First-principles data

With RPBE on rescaled r²SCAN geometries, we obtain for interstitial H ($\mathrm{H_{i}}$) diffusion in TiAl$_{3}$ (I4/mmm, #139) (remark: not checked against measurements) a migration barrier for diffusion within the (001) plane (without zero-point energy) of 0.42 eV and a migration barrier for diffusion within the (001) plane (with zero-point energy from r2SCAN) of 0.43 eV.